First-principles data

Q: What does PET-OMat-S (machine-learned potential) give for HgMnSSe (space group Cm) (remark: not the ground state)?
A: The formation enthalpy is -0.32 eV atom⁻¹.

Q: What does LAK give for NbRu2Pt (space group P4/mmm) (+2.25% shear strain between [100] and [001])?
A: The density of electronic states g(E) within roughly 0.2 eV on either side of the Fermi level is 0.715 states/eV per atom, the average Fermi velocity is 4.776 10⁵ m/s, the strain energy is 4.691 meV per atom and the σ_shear is 4.395 GPa.

Task: estimate the rSCAN result for ZrTi2TaN4 (space group R3m) (remark: doubtful: it includes the strain energy of another functional's geometry).
Answer: formation enthalpy -1.73 eV atom⁻¹

Task: estimate the PBEsol result for ordered CdS0.8Se0.2 (space group I-4).
Answer: elastic constant C13 53.01 GPa, elastic constant C33 72.12 GPa, elastic constant C44 25.41 GPa, Poisson's ratio (Voigt–Reuss–Hill average) 0.368, speed of sound (longitudinal, polycrystalline) 4.040 km s⁻¹ and aggregate shear-wave velocity VS 1.845 km s⁻¹

Q: What does HSE06+SOC give for samarium oxysulfide (space group P-3m1)?
A: The magnetization M is 1.98 μB per atom.

Q: What does MACE-MPA-0 (machine-learned potential) give for SrIrRhO6 (space group P312)?
A: The bulk modulus B0 is 80 GPa.

Q: What does HSE06 give for NaScSeTe (space group R3m)?
A: The average volume per atom is 25.9 A^3/atom.

Q: What does HSE06+D3(BJ) give for Hf6TeSe3 (space group Amm2)?
A: The average volume per atom is 20.7 A^3/atom.